compound, space group, system, theory, remark, specific surface energy [J/m²], measured
NaYAgIn(110) slab, #99, 10.3 Å thick, DFT (PBE), -, 0.59, -
CoNi2Si6(100) slab, #139, 7.6 Å thick, DFT (PBEsol), doubtful: it includes the strain energy of another functional's geometry, 1.75, -
Co2GeSi, P21, "(100) surface, 13.4 Å film", DFT (PBEsol), -, 1.77, -
TiMoSi4(001) slab, #13, 8.9 Å thick, DFT (PBEsol), -, 2.08, -
Fe5Ni2, C2/m, "(100) surface, 8.2 Å film", DFT (r2SCAN), doubtful: it includes the strain energy of another functional's geometry, 2.39, -
Pt2Pd3(100) slab, #12, 8.1 Å thick, WC, doubtful: it includes the strain energy of another functional's geometry, 2.05, -
Al4P2AsSb(010) slab, #8, 6.1 Å thick, r2SCAN+rVV10, doubtful: it includes the strain energy of another functional's geometry, 0.97, -
Y2Sc2InN5(110) slab, #139, 4.8 Å thick, SevenNet-0 (machine-learned potential), -, 0.83, -
TiTaSi4(110) slab, #22, 4.1 Å thick, DFT (PBEsol), -, 2.20, -
In2GaAlSb4, Cm, "(010) surface, 11.4 Å film", PET-OMAD-S+D3(BJ) (machine-learned potential), -, 0.72, -
half-Heusler YPtSb(110) slab, -, 11.5 Å thick, DFT (PBE), -, 1.12, -
CsRbAu2Se2, Amm2, "(010) surface, 14.3 Å film", DFT (PBE), -, 0.13, -
δ′-Ti2N(001) slab, -, 8.9 Å thick, DFT (PBE), -, 1.90, -
HgZnS2(11-20) slab, #160, 4.0 Å thick, DFT (PBE), -, 0.28, -
SnS2(110) slab, #122, 11.7 Å thick, PET-MAD-S 1.6 (machine-learned potential), -, 0.61, -
orthorhombic tridymite (SiO2), #20, "(110) face, 13.2 Å thick", PBE+D3(BJ), doubtful: it includes the strain energy of another functional's geometry, 1.80, SiO2 (phase not stated): mean surface energy 0.307 J/m² (silica)
VW3, Cmmm, "(010) surface, 6.7 Å film", DFT (r2SCAN), -, 3.52, -
In2NP(11-20) slab, #160, 7.6 Å thick, PET-OMAD-S (machine-learned potential), -, 0.58, -
L12 Fe3Pt, Pm-3m, "(111) surface, 8.6 Å film", DFT (PBE), -, 1.91, -
Hf2Ti7, Amm2, "(010) surface, 13.6 Å film", PET-OMat-S (machine-learned potential), -, 1.81, -
CdO(001) slab, #225, 16.5 Å thick, PBE+D3(BJ), doubtful: it includes the strain energy of another functional's geometry, 0.82, "CdO (Fm-3m): mean surface energy 0.5 J/m² (rough surface enthalpy from heat of dissolution of powder, heat of solution calorimetry)"
NbVN2(11-20) slab, #156, 9.3 Å thick, WC, doubtful: it includes the strain energy of another functional's geometry, 1.75, -
hexagonal La2O3, P-3m1, "(0001) surface, 12.4 Å film", DFT (PBE), -, 0.63, -
Zr4TaC5(110) slab, #139, 9.2 Å thick, DFT (PBE), doubtful: it includes the strain energy of another functional's geometry, 1.46, -